DFT results

Calculations on a Se substitutional on Sb (Se_Sb) (site 2 of 3) in rhombohedral Ga3In4Sb7 (space group R3) (on 1 of 14 sublattice sites) with PBEsol yield a theoretical ε(lowest unoccupied) − ε(highest occupied) of 0.000 eV.
With PBEsol, we obtain for a vanadium substitutional on Sc in thortveitite (scandium disilicate) (on 1 of 8 sublattice sites) a theoretical ε(lowest unoccupied) − ε(highest occupied) of 0.142 eV.
Calculations on a Cu substitutional on Sb (Cu_Sb) (site 1 of 2) in hexagonal GST-147 (with 25% copper) with HSE06 yield a theoretical ε(lowest unoccupied) − ε(highest occupied) of 0.000 eV.
Calculations on monoclinic Ga4N3P (space group Pm) with PBEsol yield a theoretical ε(lowest unoccupied) − ε(highest occupied) of 0.000 eV.
With HSE06+D3(BJ), we obtain for a neutral Te-on-Se antisite (site 3 of 3) in Hf2Se3Te (space group P2/m) (24-atom cell) a theoretical ε(lowest unoccupied) − ε(highest occupied) of 0.054 eV.
With HSE06, we obtain for Nb substituting for Pt in 1T-PtS2 (space group P-3m1) (1 in 9) a theoretical ε(lowest unoccupied) − ε(highest occupied) of 0.650 eV, a total spin magnetic moment of the cell of 1 μB and a maximum local spin moment of 0.653 μB.
With HSE06, we obtain for a Cs substitutional on Rb (Cs_Rb) in cubic O3RbU (space group Pm-3m) (on 1 of 8 sublattice sites) a theoretical ε(lowest unoccupied) − ε(highest occupied) of 3.400 eV, a total spin magnetic moment of the cell of 8 μB and a maximum local spin moment of 0.879 μB.
Calculations on tetragonal ordered GaAs0.6Sb0.4 (space group I-4m2) with SCAN+rVV10 yield a theoretical ε(lowest unoccupied) − ε(highest occupied) of 0.043 eV.
Calculations on a S substitutional on P (S_P) in monoclinic AsCdGeP (space group Cc) (on 1 of 8 sublattice sites) with LDA yield a theoretical ε(lowest unoccupied) − ε(highest occupied) of 0.000 eV.
With DSH, we obtain for Au substituting for Y (site 1 of 2) in cubic Y2O3 (space group Ia-3) (1 in 16) a theoretical ε(lowest unoccupied) − ε(highest occupied) of 4.151 eV, a total spin magnetic moment of the cell of 2 μB and a maximum local spin moment of 0.933 μB.
With HSE06, we obtain for a neutral vacancy on the Ca sublattice (V_Ca) in cubic CaCrH6Na (space group F-43m) (cell size N_atoms = 36) a theoretical ε(lowest unoccupied) − ε(highest occupied) of 0.000 eV, a total spin magnetic moment of the cell of 10 μB and a maximum local spin moment of 2.613 μB.
Calculations on a neutral O interstitial (O_i) in hexagonal AuO2Y (space group P6_3/mmc) (cell size N_atoms = 32) with HSE06@PBE (remark: doubtful: the k-points may have missed a band edge, or a crossing of bands) yield a theoretical ε(lowest unoccupied) − ε(highest occupied) of 0.601 eV.
Calculations on a Cd substitutional on In (Cd_In) (site 1 of 5) in monoclinic ordered In0.875Ga0.125As0.875Sb0.125 (space group Cm) (on 1 of 14 sublattice sites) with HSE06 yield a theoretical ε(lowest unoccupied) − ε(highest occupied) of 0.000 eV.
Calculations on Ta2RuSi2 (space group C2/m) with HSE06 yield a theoretical ε(lowest unoccupied) − ε(highest occupied) of 0.124 eV.
Calculations on neutral interstitial Cu (Cu_i) in triclinic AuO8RbS2 (space group P-1) (cell size N_atoms = 36) with r2SCAN50 yield a theoretical ε(lowest unoccupied) − ε(highest occupied) of 5.213 eV, a total spin magnetic moment of the cell of 1 μB and a maximum local spin moment of 0.862 μB.
Calculations on C substituting for Ge in Si2GeSn (space group Ama2) (1 in 8) with r2SCAN yield a theoretical ε(lowest unoccupied) − ε(highest occupied) of 0.000 eV.